{"compound": "Mo1 Ti1 V2", "space_group": "Fm3̄m, No. 225", "method": "PET-MAD-S 1.6 (machine-learned potential)", "bulk elastic modulus [GPa]": 154}
{"compound": "Ta2Nb5Rh", "space_group": "I4/mmm", "system": "neutral Rh-on-Nb antisite (next to 2 Nb, 2 Rh and 4 Ta), 32-atom cell, from the pure elements", "method": "PBEsol", "ΔEf [eV]": -0.4}
{"compound": "Cu2 S4 V1", "space_group": "P4̄2m, No. 111", "method": "rVV10", "computed band-gap energy [eV]": 0.0}
{"compound": "Ag2PdSnF8", "space_group": "P-1", "method": "r2SCAN", "remark": "doubtful", "me* [m0]": 3.56}
{"compound": "Ag1 Au2 Sn4", "space_group": "R3̄m, No. 166", "system": "(101̄1) surface, 11.6 Å thick film", "method": "r2SCAN", "γ_surf [J/m^2]": 0.5}
{"compound": "La1 Pd7", "space_group": "Fm3̄m, No. 225", "system": "Ce-on-La substitution (CeLa), 1/4 substitution", "method": "r2SCAN", "a [Å]": 8.078, "average distance from the dopant site to its 12 nearest neighbors [Å]": 2.812, "relative change in volume per atom [%]": -0.708}
{"compound": "ordered GaP₀.₅As₀.₅", "space_group": "Pca2₁, No. 29", "system": "(110) surface, 9.6 Å thick film", "method": "PBEsol+SOC", "ionisation energy [eV]": 4.9}
{"compound": "CdAl4As4Se", "space_group": "R3m", "system": "(11-20) surface, 8.1 Å film", "method": "N12-SX", "ionisation energy [eV]": 5.8}